[LAK on r2SCAN geometries] amorphous In-Ga-Zn-O (In:Ga:Zn = 3:1:1), O atom (neighbours Zn at 1.90 Å (which has 4 O), In at 2.15 Å (5 O), Zn at 2.17 Å (4 O), In at 2.20 Å (5 O); 2.13 Å from the defect) at an O vacancy holding one H (charge +1; as H on metal; the missing O was bonded to 2 In and 2 Zn; nearest metals Zn at 1.5 Å, In at 2.2 Å, In at 2.3 Å, Zn at 2.3 Å and Zn at 3.4 Å) (remark: such values missed their lab check; a learned potential made the glass): quadrupole coupling C_Q of ¹⁷O = -1.47 MHz, field-gradient asymmetry η = 0.27
[LAK on r2SCAN geometries] non-crystalline Ga2O3, O atom (bonded to 3 Ga; 3.10 Å from the defect) at interstitial H (charge +1; as a hydroxyl; nearest metals Ga at 2.4 Å, Ga at 2.5 Å, Ga at 3.0 Å, Ga at 3.1 Å and Ga at 3.2 Å) (remark: such values missed their lab check; a learned potential made the glass): quadrupole coupling C_Q of ¹⁷O = 4.10 MHz
[LAK on r2SCAN geometries] amorphous oxide of Ga and Zn in the atomic ratio 2:1, O atom (bonded to 2 Ga and 1 Zn at 1.86 to 1.98 Å), melt-quench model no. 7, without defects (remark: such values missed their lab check; a learned potential made the glass): quadrupole coupling C_Q of ¹⁷O = 6.55 MHz
[HSE06 on r2SCAN geometries] amorphous In-Ga-Zn-O (In:Ga:Zn = 2:3:1), O atom (bonded to 1 In and 3 Ga; 4.00 Å from the defect) at an O vacancy (charge +2; the missing O was bonded to 2 In and 2 Ga; nearest metals Ga at 2.2 Å, In at 2.4 Å, In at 2.5 Å, Ga at 3.0 Å and Ga at 3.3 Å) (remark: such values missed their lab check; a learned potential made the glass): quadrupole coupling C_Q of ¹⁷O = 2.89 MHz
[r2SCAN] amorphous In-Ga-Zn-O (In:Ga:Zn = 1:3:6), O atom (bonded to 1 In, 1 Ga and 2 Zn; 3.37 Å from the defect) at interstitial H (charge +1; as a hydroxyl; nearest metals Ga at 2.4 Å, Zn at 2.6 Å, Zn at 2.6 Å, Ga at 2.8 Å and Zn at 3.1 Å) (remark: such values missed their lab check; a learned potential made the glass): quadrupole coupling C_Q of ¹⁷O = 1.81 MHz, field-gradient asymmetry η = 0.79
[r2SCAN] amorphous oxide of Ga and Zn in the atomic ratio 1:2, O atom (bonded to 1 Ga and 2 Zn; 3.00 Å from the defect) at an O vacancy holding one H (charge +1; as H on metal; the missing O was bonded to 1 Ga and 2 Zn; nearest metals Ga at 1.7 Å, Zn at 2.0 Å, Zn at 2.1 Å, Ga at 3.0 Å and Zn at 3.4 Å) (remark: such values missed their lab check; a learned potential made the glass): quadrupole coupling C_Q of ¹⁷O = 3.89 MHz, field-gradient asymmetry η = 0.52
[LAK on r2SCAN geometries] amorphous In2O3, O atom (bonded to 4 In; 3.11 Å from the defect) at an O vacancy (charge 0; the missing O was bonded to 4 In; nearest metals In at 1.9 Å, In at 2.1 Å, In at 2.3 Å, In at 2.8 Å and In at 3.9 Å) (remark: such values missed their lab check; a learned potential made the glass; the structure isn't a minimum in HSE06; it may ionize in a larger cell): quadrupole coupling C_Q of ¹⁷O = 3.19 MHz
[HSE06 on r2SCAN geometries] amorphous In-Ga-Zn-O (In:Ga:Zn = 1:4:1), O atom (bonded to 3 Ga; 2.23 Å from the defect) at interstitial H (charge +1; as a hydroxyl; nearest metals Ga at 2.4 Å, Ga at 2.4 Å, Zn at 2.4 Å, Ga at 2.8 Å and Zn at 3.1 Å) (remark: such values missed their lab check; a learned potential made the glass; the sign means little, as η is near 1): quadrupole coupling C_Q of ¹⁷O = -3.93 MHz
[r2SCAN] amorphous In-Ga-Zn oxide (In:Ga:Zn = 10:1:1), O atom (bonded to 3 In; 2.68 Å from the defect) at an O vacancy holding one H (charge -1; as H on metal; the missing O was bonded to 3 In and 1 Zn; nearest metals In at 2.1 Å, In at 2.1 Å, Zn at 2.2 Å, In at 2.6 Å and Zn at 3.7 Å) (remark: such values missed their lab check; a learned potential made the glass; it may ionize in a larger cell; metals trap two of the electrons, and in HSE06 such forms are almost never as stable as charge +1): quadrupole coupling C_Q of ¹⁷O = 5.69 MHz, field-gradient asymmetry η = 0.11
[r2SCAN] amorphous oxide of Ga and Zn in the atomic ratio 5:1, O atom (bonded to 3 Ga; 3.51 Å from the defect) at interstitial H (charge -1; as H on metal; nearest metals Zn at 1.6 Å, Ga at 1.7 Å, Ga at 3.0 Å, Ga at 3.1 Å and Ga at 3.6 Å) (remark: such values missed their lab check; a learned potential made the glass; usually not the lowest form at this charge): quadrupole coupling C_Q of ¹⁷O = 6.19 MHz, field-gradient asymmetry η = 0.45
[HSE06 on r2SCAN geometries] amorphous oxide of In and Ga in the atomic ratio 2:1, O atom (bonded to 1 In and 2 Ga; 3.67 Å from the defect) at an O vacancy (charge 0; the missing O was bonded to 1 In and 2 Ga; nearest metals In at 1.5 Å, Ga at 1.9 Å, In at 3.2 Å, Ga at 3.2 Å and Ga at 3.4 Å) (remark: such values missed their lab check; a learned potential made the glass; includes a lasting rearrangement of the glass): quadrupole coupling C_Q of ¹⁷O = 5.25 MHz
[LAK on r2SCAN geometries] amorphous In-Ga-Zn oxide (In:Ga:Zn = 5:1:3), O atom (bonded to 2 In and 2 Zn at 1.97 to 2.16 Å), defect-free, quenched sample 5 (remark: such values missed their lab check; a learned potential made the glass): quadrupole coupling C_Q of ¹⁷O = -1.61 MHz
[LAK on r2SCAN geometries] amorphous Ga-Zn oxide (Ga:Zn = 1:1), O atom (bonded to 1 Ga and 2 Zn at 1.85 to 1.93 Å), defect-free, quenched sample 3 (remark: such values missed their lab check; a learned potential made the glass): quadrupole coupling C_Q of ¹⁷O = 4.56 MHz
[HSE06 on r2SCAN geometries] amorphous In-Ga-Zn-O (In:Ga:Zn = 2:1:2), O atom (bonded to 1 In and 2 Zn; 3.06 Å from the defect) at an O vacancy (charge +2; the missing O was bonded to 2 In and 1 Zn; nearest metals In at 2.3 Å, Zn at 2.6 Å, Zn at 2.8 Å, In at 2.9 Å and Zn at 3.2 Å) (remark: such values missed their lab check; a learned potential made the glass): quadrupole coupling C_Q of ¹⁷O = 5.45 MHz
[r2SCAN] amorphous In-Ga-Zn oxide (In:Ga:Zn = 1:1:2), O atom (bonded to 2 In and 1 Ga; 3.57 Å from the defect) at an O vacancy (charge +2; the missing O was bonded to 2 In and 2 Zn; nearest metals Zn at 1.8 Å, In at 2.3 Å, In at 2.3 Å, Zn at 2.8 Å and Ga at 3.3 Å) (remark: such values missed their lab check; a learned potential made the glass): quadrupole coupling C_Q of ¹⁷O = -3.33 MHz, field-gradient asymmetry η = 0.66
[LAK on r2SCAN geometries] amorphous In-Ga oxide (In:Ga = 1:2), O atom (bonded to 2 In and 2 Ga; to 2 In and 1 Ga without the defect; 3.58 Å from the defect) at interstitial H (charge -1; as a hydroxyl; nearest metals Ga at 2.4 Å, Ga at 2.5 Å, Ga at 2.7 Å, Ga at 2.8 Å and In at 3.2 Å) (remark: such values missed their lab check; a learned potential made the glass; it may ionize in a larger cell; metals trap two of the electrons, and in HSE06 such forms are almost never as stable as charge +1): quadrupole coupling C_Q of ¹⁷O = -3.27 MHz
[LAK on r2SCAN geometries] a-InGaZnO4 model prepared by cooling at 3 K/ps, O atom (neighbours Zn at 1.89 Å (which has 4 O), Zn at 1.95 Å (5 O), Zn at 2.05 Å (3 O), In at 2.11 Å (4 O); 2.52 Å from the defect) at an O vacancy holding one H (charge +1; as H on metal; the missing O was bonded to 2 In and 2 Zn; nearest metals Zn at 1.9 Å, In at 2.0 Å, Zn at 2.3 Å, In at 2.4 Å and Ga at 3.4 Å) (remark: such values missed their lab check; a learned potential made the glass): quadrupole coupling C_Q of ¹⁷O = -3.19 MHz, field-gradient asymmetry η = 0.82
[LAK on r2SCAN geometries] amorphous In-Ga oxide (In:Ga = 1:1), O atom (bonded to 1 In and 2 Ga at 1.89 to 2.12 Å), defect-free, quenched sample 7 (remark: such values missed their lab check; a learned potential made the glass): quadrupole coupling C_Q of ¹⁷O = 4.46 MHz
[LAK on r2SCAN geometries] amorphous oxide of In and Zn in the atomic ratio 1:3, O atom (bonded to 1 In and 2 Zn; to 1 In and 3 Zn without the defect; 1.53 Å from the defect) at interstitial H (charge -1; as a hydroxyl; nearest metals Zn at 2.3 Å, Zn at 2.5 Å, Zn at 2.7 Å, In at 2.7 Å and In at 2.7 Å) (remark: such values missed their lab check; a learned potential made the glass; it may ionize in a larger cell; metals trap two of the electrons, and in HSE06 such forms are almost never as stable as charge +1): quadrupole coupling C_Q of ¹⁷O = 2.45 MHz
[HSE06 on r2SCAN geometries] amorphous oxide of In and Zn in the atomic ratio 1:1, O atom (bonded to 3 Zn; to 1 In and 3 Zn without the defect; 3.41 Å from the defect) at interstitial H (charge -1; as a hydroxyl; nearest metals In at 2.2 Å, Zn at 2.3 Å, Zn at 2.3 Å, Zn at 2.5 Å and Zn at 2.8 Å) (remark: such values missed their lab check; a learned potential made the glass; it may ionize in a larger cell; metals trap two of the electrons, and in HSE06 such forms are almost never as stable as charge +1): quadrupole coupling C_Q of ¹⁷O = 5.20 MHz
[LAK on r2SCAN geometries] amorphous In-Ga oxide (In:Ga = 3:1), O atom (bonded to 3 In and 1 Ga at 2.02 to 2.37 Å), defect-free, quenched sample 6 (remark: such values missed their lab check; a learned potential made the glass): quadrupole coupling C_Q of ¹⁷O = 2.42 MHz
[r2SCAN] amorphous In-Zn oxide (In:Zn = 5:1), O atom (bonded to 3 In and 1 Zn; to 2 In and 1 Zn without the defect; 3.33 Å from the defect) at interstitial H (charge -1; as a hydroxyl; nearest metals In at 2.4 Å, Zn at 2.5 Å, In at 2.7 Å, In at 2.9 Å and In at 2.9 Å) (remark: such values missed their lab check; a learned potential made the glass; it may ionize in a larger cell; metals trap two of the electrons, and in HSE06 such forms are almost never as stable as charge +1): quadrupole coupling C_Q of ¹⁷O = -1.25 MHz, field-gradient asymmetry η = 0.38
[LAK on r2SCAN geometries] amorphous oxide of In and Ga in the atomic ratio 1:5, O atom (bonded to 2 Ga at 1.79 Å), melt-quench model no. 3, without defects (remark: such values missed their lab check; a learned potential made the glass): quadrupole coupling C_Q of ¹⁷O = 5.09 MHz
[r2SCAN] amorphous In-Ga-Zn-O (In:Ga:Zn = 3:2:1), O atom (neighbours In at 2.04 Å (which has 6 O), In at 2.07 Å (5 O), In at 2.12 Å (6 O); 2.58 Å from the defect) at an O vacancy (charge 0; the missing O was bonded to 3 In and 1 Ga; nearest metals Ga at 1.6 Å, In at 2.0 Å, In at 2.6 Å, In at 2.6 Å and In at 3.6 Å) (remark: such values missed their lab check; a learned potential made the glass): quadrupole coupling C_Q of ¹⁷O = 5.04 MHz, field-gradient asymmetry η = 0.12
[HSE06 on r2SCAN geometries] amorphous In-Ga-Zn-O (In:Ga:Zn = 4:1:1), O atom (bonded to 1 In, 1 Ga and 1 Zn; 3.79 Å from the defect) at interstitial H (charge -1; as a hydroxyl; nearest metals Ga at 2.4 Å, In at 2.7 Å, In at 2.7 Å, In at 2.9 Å and In at 3.1 Å) (remark: such values missed their lab check; a learned potential made the glass; metals trap two of the electrons, and in HSE06 such forms are almost never as stable as charge +1; includes a lasting rearrangement of the glass): quadrupole coupling C_Q of ¹⁷O = 5.32 MHz
[LAK on r2SCAN geometries] amorphous In-Ga-Zn oxide (In:Ga:Zn = 2:1:1), O atom (bonded to 3 In and 1 Ga; 3.07 Å from the defect) at an O vacancy holding one H (charge +1; as H on metal; the missing O was bonded to 3 In; nearest metals In at 1.9 Å, In at 2.1 Å, In at 2.3 Å, In at 3.1 Å and Ga at 3.3 Å) (remark: such values missed their lab check; a learned potential made the glass): quadrupole coupling C_Q of ¹⁷O = 1.54 MHz
[r2SCAN] amorphous oxide of In and Zn in the atomic ratio 1:2, O atom (bonded to 2 In and 2 Zn; 3.50 Å from the defect) at an O vacancy holding two H (charge 0; as two H on metals; the missing O was bonded to 1 In and 3 Zn; nearest metals Zn at 1.8 Å, In at 1.8 Å, Zn at 2.2 Å, Zn at 2.7 Å and In at 3.2 Å) (remark: such values missed their lab check; a learned potential made the glass): quadrupole coupling C_Q of ¹⁷O = -3.35 MHz, field-gradient asymmetry η = 0.32
[r2SCAN with semicore states] amorphous In-Ga-Zn-O (In:Ga:Zn = 1:3:2), O atom (bonded to 2 In and 2 Ga at 1.86 to 2.35 Å), melt-quench model no. 6, without defects (remark: such values missed their lab check; a learned potential made the glass): quadrupole coupling C_Q of ¹⁷O = -3.34 MHz
[LAK on r2SCAN geometries] amorphous In-Ga-Zn-O (In:Ga:Zn = 1:2:1), O atom (bonded to 1 In and 2 Ga at 1.85 to 2.35 Å), melt-quench model no. 5, without defects (remark: such values missed their lab check; a learned potential made the glass): quadrupole coupling C_Q of ¹⁷O = 5.53 MHz
[HSE06 on r2SCAN geometries] amorphous oxide of In and Zn in the atomic ratio 1:5, O atom (bonded to 2 In and 2 Zn; 2.97 Å from the defect) at an O vacancy holding two H (charge +2; as one H on metal and a hydroxyl; the missing O was bonded to 4 Zn; nearest metals Zn at 1.9 Å, Zn at 2.0 Å, Zn at 2.2 Å, Zn at 2.4 Å and Zn at 2.7 Å) (remark: such values missed their lab check; a learned potential made the glass): quadrupole coupling C_Q of ¹⁷O = 2.79 MHz
[r2SCAN] amorphous In-Ga-Zn-O (In:Ga:Zn = 3:1:2), O atom (bonded to 3 In and 1 Zn; 3.77 Å from the defect) at interstitial H (charge +1; as a hydroxyl; nearest metals Zn at 2.4 Å, Zn at 2.5 Å, Zn at 2.7 Å, Zn at 2.8 Å and Ga at 3.1 Å) (remark: such values missed their lab check; a learned potential made the glass): quadrupole coupling C_Q of ¹⁷O = -2.52 MHz, field-gradient asymmetry η = 0.10
[LAK on r2SCAN geometries] amorphous In-Ga-Zn-O (In:Ga:Zn = 1:1:4), O atom (bonded to 3 In and 1 Ga; to 2 In, 1 Ga and 1 Zn without the defect; 3.10 Å from the defect) at an O vacancy with one H 4.2 Å away (charge -1; as H on metal; the missing O was bonded to 1 In and 3 Zn; the metals nearest to the vacant site are Ga at 1.5 Å, In at 1.8 Å, Zn at 2.5 Å, Zn at 2.6 Å and Zn at 3.3 Å) (remark: such values missed their lab check; a learned potential made the glass; metals trap two of the electrons, and in HSE06 such forms are almost never as stable as charge +1): quadrupole coupling C_Q of ¹⁷O = -3.67 MHz